Computed values

According to r2SCAN shifted to the HSE06 gap, O6 Se2 Sr1 Zn1 (No. 14) has a refractive index in the long-wavelength limit of 1.77, an electronic dielectric constant of 3.14, a refractive index at a wavelength of 589 nm of 1.80, a Δn(λ → ∞) of 0.006, a Δn(589 nm) of 0.006 and an Abbe number of 41.